Calculated properties

V4La11O26 (P-1) by r2SCAN+U -> net magnetic moment 0.02 μB/atom
CsTlPbS2 (C2/m) by r2SCAN+rVV10 -> hole mass (along b) 0.55 m_e, hole mass (at 5° from a) 3.0 m_e, hole mass (at 5° from the normal to the ab plane) 29 m_e
AgBaAs (P-6m2) by r2SCAN+rVV10 -> absorption of a small sphere in water (400 to 700 nm) 12 μm²/μm³, absorption of a small sphere in water (700 to 1350 nm) 1.2 μm²/μm³
C3H5CdNO2S (P212121) by r²SCAN -> r2SCAN gap without the coupling 3.77 eV
Mn2Rb3I8 (R-3m) by r2SCAN+U+rVV10 -> theoretical whole band gap of the insulating spin 3.75 eV
C14H11LiO4 (P-1) by r2SCAN+rVV10 -> bulk modulus 13 GPa
Li3Sr3La5O12 (Pm) by r2SCAN with spin–orbit coupling -> valence spin splitting 0.00 meV, conduction spin splitting 0.00 meV
Pt4Ni5Co2 (C2/m) by r²SCAN -> magnetisation 0.79 T, spin polarisation at Fermi level -68 %
Ga3Zn3Mg10 (P-62m) by r²SCAN -> states at the Fermi level per eV per atom of its element (Zn 3d) 0.005, states at the Fermi level per eV per atom of its element (Ga 4s) 0.053, states at the Fermi level per eV per atom of its element (Ga 4p) 0.61
Cr4NbTa (F-43m) by r²SCAN (remark: metallic, and in good metals electrons carry most of the heat) -> bulk over shear modulus 3.39, longitudinal sound speed 6.00 km/s, transverse sound speed 2.76 km/s, mean sound speed 3.11 km/s, Debye temperature 387 K, minimum lattice thermal conductivity 1.1 W/(m K)
NpTlO3 (P4/mbm) by r²SCAN -> net magnetic moment 0.40 μB/atom
CaCu9Al4 (I4/mcm) by r²SCAN -> interband ε2 (3 eV) 9.2, interband ε2 (5 eV) 5.3